Computed values

crystal	symmetry	functional	remark	direction-averaged hole mass m_h (harmonic mean) [mₑ]
Zn₄SeS₂Te	Pmm2	rVV10	doubtful	0.335